DFT results

HSE predicts that a regular Si-Si bond near the interface of SiO2 on Si(001) under 1.5% biaxial tension (1.6 Å into the Si from interface 1, at a site bonded to 1 O + 3 Si) (remark: one site in one model) has a shortest distance across the site, Si-Si (charge state 0) of 2.35 Å.